Simulation summary

formula & space group & case & functional & result \\
\hline
Mn2WGa & Fm-3m & (331) surface & r2SCAN & γ_surf 1.9 J m⁻² \\
Tl2Cd3Te4 & C2/c & - & r2SCAN+rVV10 & bulk modulus K 26 GPa \\